Computed values

Formula; System; Method; Shortest bond from adsorbate O to surface Ga [Å]; Shortest hydrogen bond (O-H···O, from the adsorbate's H to the acceptor) [Å]; Largest change in C-O bond length on adsorption [Å]; Largest change in O-H bond length on adsorption [Å]
iPrOH adsorbed on hydroxylated β-Ga2O3(010), with 5.8 terminal OH and 5.8 bridging OH per nm²; molecular adsorption, coverage 0.73 nm⁻²; r2SCAN+rVV10; 2.12; 1.82; 0.028; 0.022